Crystal & Symmetry & Method & Result \\
\hline
Y4U2O11 & C2, monoclinic & r²SCAN+U & volume 13.6 A^3/atom \\
Ta4GaAlB2 & P-6m2, hexagonal & r²SCAN & ρλ product along the least favorable axis 24.3 ×10⁻¹⁶ Ω m² \\
Ti2AuAl & P4/mmm, tetragonal & r²SCAN & average spin moment per Ti atom including induced moments 0.92 μ_B \\
BaRhPdSb2 & P4/nmm, tetragonal & r²SCAN & ΔEf -0.84 eV/atom \\
ZrW6Mo5 & Immm, orthorhombic & r²SCAN & Zr-site Vzz -1.42 ×10²¹ V/m²; EFG asymmetry parameter η at the Zr site 0.72; Zr quadrupolar coupling magnitude 6.05 MHz; Zr NQR frequency ν_NQR (highest line) 1.68 MHz \\
Mg6In5Ga & Cmmm, orthorhombic & r²SCAN & real permittivity ε′ at 633 nm -23; absorptive part ε2 of the complex permittivity for 633 nm light 36 \\
Sr2V(PO4)3 & C2/c, monoclinic & r²SCAN & average Bader volume per Sr atom 17.4 Å^3; average Bader volume per V atom 6.2 Å^3; average Bader volume per P atom 2.9 Å^3; average Bader volume per O atom 15.5 Å^3 \\
Fe2RhAu & Pmmm, orthorhombic & HSE06 & theoretical bandgap 0.00 eV \\
BaIr2B2 & I4/mmm, tetragonal & r²SCAN & mean ε2 over 800–2500 nm (interband only, no Drude term) 11 \\
Li2AgBiI6 & R3, rhombohedral & r²SCAN+rVV10 & theoretical smallest direct band-gap energy Eg,dir 2.62 eV; theoretical E_gap with SO coupling 1.57 eV \\
Y2MnF8 & C2/m & r²SCAN+U & magnetization M 0.00 μ_B/atom \\
CsAg2IrCl8 & P-1, triclinic & r²SCAN+rVV10 & N_4d(EF) of Ag in states/(eV·Ag atom) 0.56; N_5d(EF) of Ir in states/(eV·Ir atom) 1.17; N_3p(EF) of Cl in states/(eV·Cl atom) 0.31 \\
Sn2(SO4)3 & R-3, rhombohedral & r²SCAN & theoretical smallest direct band-gap energy Eg,dir 3.78 eV; theoretical E_gap with SO coupling 3.77 eV \\
V3MnIr6 & P2_1/m, monoclinic & r²SCAN & minimum V–Ir interatomic distance 2.60 angstrom; NN Ir–Ir separation 2.65 angstrom; minimum Mn–Ir interatomic distance 2.65 angstrom \\
BaPt4Sn2 & I4/mcm, tetragonal & r²SCAN & ΔEf -0.63 eV/atom \\
C16H20N10O4S2Zn & P-1, triclinic & r²SCAN+rVV10 & volume 10.0 A^3/atom \\
YGeSe & P4/nmm, tetragonal & r²SCAN & shear modulus μ 47.6 GPa; Young modulus 119 GPa; Poisson ratio 0.24; volumetric mass density 5.90 g/cm^3; B 76.6 GPa; elastic anisotropy (universal index) 0.45 \\
AcBiO4 & P2_1/c, monoclinic & r²SCAN & average Bader volume per Bi atom 13.1 Å^3; average Bader volume per Ac atom 21.7 Å^3; average Bader volume per O atom 14.9 Å^3 \\
Nb5Ge3C & P6_3/mcm, hexagonal & r²SCAN & volume 15.3 A^3/atom \\
Pd12Pt3Al & P4/mmm, tetragonal & r²SCAN & ρλ product along the least favorable axis 14.6 ×10⁻¹⁶ Ω m²; spin polarization of the current 14 % \\
MnIn2VCl6 & P-1, triclinic & r²SCAN+U & average Mn Bader charge 1.49 e; average In Bader charge 0.84 e; average V Bader charge 1.46 e; average Cl Bader charge -0.77 e \\
Rb2PbCl2F4 & I4/mmm, tetragonal & r²SCAN+rVV10 shifted to the HSE06 gap & n(0) 1.53; high-frequency relative permittivity 2.35; refractive index n (λ = 589 nm) 1.56; long-wavelength Δn 0.110; optical birefringence at 589 nm 0.128; V-number 34 \\
Mn2HfWO8 & Cmmm, orthorhombic & r²SCAN+U & shear modulus μ 81.0 GPa; Young modulus 208 GPa; Poisson ratio 0.28; volumetric mass density 7.23 g/cm^3; B 140 GPa; elastic anisotropy (universal index) 3.2 \\
NaBeCl3 & P-1, triclinic & r²SCAN+rVV10 & volume 22.8 A^3/atom \\